Calculated properties

Crystal  Symmetry  Functional  E$_f$ [eV atom⁻¹]
ReSeS  #2  r2SCAN+rVV10  -0.55